DFT results

| formula | symmetry | case | functional | remark | result |
|---|---|---|---|---|---|
| amorphous In-Ga-O with In:Ga = 1:2 | - | O atom (bonded to 1 In and 2 Ga; 2.52 Å from the defect) at interstitial H (charge -1; as a hydroxyl; nearest metals Ga at 2.4 Å, Ga at 2.5 Å, Ga at 2.7 Å, Ga at 2.8 Å and In at 3.2 Å) | HSE06 on r2SCAN geometries | such values missed their lab check; a learned potential made the glass; it may ionize in a larger cell; metals trap two of the electrons, and in HSE06 such forms are almost never as stable as charge +1 | quadrupole coupling C_Q of ¹⁷O 5.91 MHz |
| gaseous LaCl2(NiPr2) | - | name: dichloro(diisopropylamido)lanthanum | ωB97X-D3(BJ) | - | Hirshfeld charge on the La atom 0.78 e; Hirshfeld charge on each Cl atom -0.37 e; Hirshfeld charge on the diisopropylamido ligand -0.04 e |
| ordered In$_{0.25}$Al$_{0.75}$P | P$\bar{4}$3m | Co at the Al position, ordered alloy | DD-RSH-CAM | less sure for a partly filled d or f shell; this method missed its lab check | transition level above valence band (0/-1) 0.35 eV; transition level below conduction band (0/-1) 2.20 eV |
| bare amorphous InGaZnO4 | - | C atom (bonded to H and 2 C; one of 3 alike) of adsorbed InCp (with a ligand detached from its metal), coverage 0.86 per nm² | r2SCAN on r2SCAN+rVV10 geometries | one small patch, and a learned potential made the glass; partly dissociated, with a bond stretched by over 18% | Bader charge of C (ground state) -0.10 e; Bader charge of C (with the core hole, counting its charge) -1.24 e; adsorbate's gain of Bader electrons with the core hole (which overstates the charge transfer) 0.24; range of the initial-state C 1s shifts over the like atoms (highest less lowest) 0.24 eV |
| heavily doped GaP (F-43m) with 1.56% substitution of Ga by Zn ([Zn] = 3.9×10²⁰ cm⁻³) | - | regularly spaced neutral dopants, constrained to the pristine r2SCAN cell, no SO coupling | TASK on r2SCAN geometries | not checked against measurements | energy of the conduction valley at L relative to the band edge (undoped host) 0.232 eV; change on doping in the energy of the conduction valley at L relative to the band edge -0.003 eV; energy of the conduction valley at Γ relative to the band edge (undoped host) 0.797 eV; change on doping in the energy of the conduction valley at Γ relative to the band edge -0.017 eV |
| amorphous In-Ga-Zn oxide (In:Ga:Zn = 5:1:3) | - | O atom (bonded to 4 In; 3.70 Å from the defect) at interstitial H (charge +1; as a hydroxyl; nearest metals Ga at 2.5 Å, In at 2.6 Å, In at 2.6 Å, In at 2.9 Å and In at 3.1 Å) | HSE06 on r2SCAN geometries | such values missed their lab check; a learned potential made the glass | quadrupole coupling C_Q of ¹⁷O 1.55 MHz |
| Al_i in amorphous Hf$_2$Si$_2$O$_5$N$_2$ | - | charge state +1, E$_F$ at midgap, averaged over the lowest-energy site of each cell | HSE06 on r2SCAN geometries | not checked against measurements; a learned potential made the glass; charge or spin leaves the guest in some cells | solution energy (against a free Al atom) -4.66 eV |
| WF6 adsorbed on fluorinated α-Al2O3(1-102), with 8.2 terminal F and 8.2 bridging F per nm² | - | coverage 0.82 per nm², intact | r2SCAN+rVV10 | the surface is metastable, as it has a lower form; a bond of the surface opens | net Bader charge on the adsorbate 0.03 e; vacuum level shift on adsorption -2.40 eV |
| single Co_ad on Co-substituted Cu(100) (top-layer Co atomic fraction 0.25) | - | - | DFT (PBEsol) | a lower site may have been missed; the added element's arrangement is assumed | distance to the nearest Co atom (at its lowest site) 2.13 Å; height above the clean surface's outermost atom (at its lowest site) 1.41 Å; Bader charge (at its lowest site) 0.07 e; magnitude of its Hirshfeld spin moment (at its lowest site) 2.02 μB |
| OsAl | Pm$\bar{3}$m | silver impurity atoms dissolved, chemical potentials bounded by the elemental phases or spontaneous vacancy formation, competing compounds not considered | PBEsol on r2SCAN geometries | the same calculation in r2SCAN missed its lab check; this route is in doubt | equilibrium activation energy of diffusion by Os vacancies, from its most stable site (Os-rich) 4.31 eV; equilibrium activation energy of diffusion by Al vacancies, from its most stable site (Os-rich) 7.17 eV; equilibrium activation energy of diffusion by Os vacancies, from its most stable site (Al-rich) 3.60 eV; equilibrium activation energy of diffusion by Al vacancies, from its most stable site (Al-rich) 9.29 eV |
| Ta$_2$AlC | P6$_3$/mmc | Zn diffusing interstitially | optB86b-vdW on r2SCAN geometries | not checked against measurements | migration barrier (within the (001) plane) 0.49 eV; upper bound on the migration barrier (in all three dimensions) 8.52 eV; solution energy at the highest saddle (against bulk Zn) 1.91 eV |
| the reaction IrCl3* + Si* → IrCl2* + SiCl* on Ir(111) precovered with 7.8 Si per nm² | - | 1.03 nm² cell | harmonic transition-state theory on rev-vdW-DF2 | this method missed its lab check on clean surfaces' barriers; the surface itself rearranges; a pose with a barely broken bond is lower; an adsorbed state may be short-lived; it may split as it lands; only an estimate, as no saddle converged; may be too fast, as any rise to the separated fragments isn't counted | log10 of the forward rate constant in s⁻¹ (200 °C, per site at unit coverages) 13.0; log10 of the forward rate constant in s⁻¹ (300 °C, per site at unit coverages) 13.1; log10 of the forward rate constant in s⁻¹ (400 °C, per site at unit coverages) 13.1 |
| β-gallium(III) oxide | - | defect pair of Li at the Ga position and a vacancy on the O sublattice, charge +1, spin 1/2, on the Ga site with 4 O at a mean 1.84 Å and the O site with 3 Ga at a mean 1.91 Å, about C1 symmetry, nucleus: Ga with 4 O at 1.83 to 1.86 Å, 3.34 Å from the atom with the most spin | DD-PBE0 on HSE06 geometries | the isotropic part lacks core polarization | isotropic ⁶⁹Ga hyperfine coupling a -15.9 MHz; axial ⁶⁹Ga hyperfine coupling b (A∥ = a + 2b) 0.46 MHz |
| amorphous In-Ga oxide (In:Ga = 1:5) | - | O atom (neighbours Ga at 1.86 Å (which has 4 O), Ga at 1.92 Å (5 O), In at 2.12 Å (5 O); 3.59 Å from the defect) at an O vacancy (charge 0; the missing O was bonded to 1 In and 2 Ga; nearest metals Ga at 1.5 Å, In at 1.8 Å, Ga at 2.3 Å, Ga at 3.2 Å and Ga at 3.4 Å) | r2SCAN with half a core hole | such values missed their lab check; a learned potential made the glass | shift of the onset of the O K-edge absorption (relative to the same atom without the defect) -0.31 eV; shift of the centroid of the O K-edge absorption (relative to the same atom without the defect) 0.30 eV |
| adsorbed ClF$_3$ on Si(110):H with every surface Si site bearing one H | - | coverage 0.80 per nm², reacted: split into Cl (on Si) and 3 × F (on Si), 3 Cl-F bonds opened | RPBE-D3//r2SCAN+rVV10 | not checked against measurements; other products may be lower | reactive adsorption energy from the gas (negative if exothermic) -9.97 eV |
| bare rutile SnO2(110) | - | ordered monolayer of the phosphonic acid C11H23O3P (R-PO(OH)2 → RPO3H* + H*, R = undec-10-enyl, H* on a surface anion), 2.33 molecules per nm², 1 per cell | rev-vdW-DF2 | this kind of calculation missed its lab check; sensitive to the slab's thickness; such tilts were far too large; protons moved, so the layer isn't quite the equation's product | tilt of the tails from the surface normal 65 degrees |